Calculated properties

DFT-LDA predicts that Sn3Te2Se [R32] has a density of states within about 0.2 eV of the Fermi level of 0.359 states/eV per atom.